DFT results

1. zinc-blende MgSe (F-43m): derived from G0W0 with the Bethe-Salpeter equation (from r2SCAN) calculated mismatch between the optical gap and 4.4 eV 0.05 eV
2. K2MgSiSe4 (I-42m): derived from G0W0 with the Bethe-Salpeter equation (from r2SCAN) calculated mismatch between the optical gap and 4.4 eV 0.31 eV
3. K3Mg2PCl4 (R-3m): derived from G0W0 with the Wannier-Mott model (from r2SCAN) calculated mismatch between the optical gap and 4.4 eV 0.45 eV
4. ScHS2 (Cmc21): derived from G0W0 with the Bethe-Salpeter equation (from r2SCAN) calculated mismatch between the optical gap and 4.4 eV 1.77 eV
5. Cs2HBr (Pmma): derived from G0W0 with the Bethe-Salpeter equation (from r2SCAN) calculated mismatch between the optical gap and 4.4 eV 0.21 eV